{"formula": "GaSb3O6", "sg": "Cmc21", "xc": "r2SCAN+rVV10", "net moment [μB per atom]": 0.00}
{"formula": "Bi3SnS6", "sg": "Cmc21", "xc": "r2SCAN+rVV10", "net moment [μB per atom]": 0.00}
{"formula": "AgZnGaTe3", "sg": "Cm", "xc": "r2SCAN+rVV10", "net moment [μB per atom]": 0.00}
{"formula": "Si4W3", "sg": "I4/mmm", "xc": "r²SCAN", "net moment [μB per atom]": 0.00}
{"formula": "inverse spinel Fe2NiO4", "sg": "Imma", "observed": "Fe2NiO4 (inverse spinel, Fd-3m): saturation moment per atom 0.329 μB (extrapolated to 0 K)", "xc": "HSE06", "net moment [μB per atom]": 0.29}
{"formula": "C2TaY", "sg": "Pnma", "xc": "r²SCAN", "net moment [μB per atom]": 0.00}
{"formula": "Cu3Sn5Sr2", "sg": "Ibam", "xc": "r²SCAN", "net moment [μB per atom]": 0.00}
{"formula": "GeRb2Se4Zn", "sg": "I-42m", "xc": "r²SCAN", "net moment [μB per atom]": 0.00}
{"formula": "CeOSi", "sg": "R-3m", "xc": "r²SCAN", "remark": "the magnetic order is undecided", "net moment [μB per atom]": 0.00}
{"formula": "Co2GeZn", "sg": "Fm-3m", "xc": "r²SCAN", "net moment [μB per atom]": 0.00}
{"formula": "La2OY2", "sg": "P4/mmm", "xc": "r²SCAN", "net moment [μB per atom]": 0.00}
{"formula": "cinnabar CdTe", "xc": "HSE06+D3", "net moment [μB per atom]": 0.00}